[HISS] m-HfO2, N_{i}, net spin 1 μB at charge 0 and 0 μB at charge -1 (remark: this method missed its lab check): (0/-1) acceptor level above the valence band = 3.23 eV, (0/-1) acceptor level below the conduction band = 3.34 eV